Simulation summary

According to PBEsol, ordered Si0.625Ge0.375 (space group #8) has a ΔH_mix from the C2/m end members Si and Ge of 13.56 meV/atom.
According to PW91, ordered Si0.375Ge0.625 (space group #8) (remark: doubtful: it includes the strain energy of another functional's geometry) has a ΔH_mix from the C2/m end members Si and Ge of 14.21 meV/atom.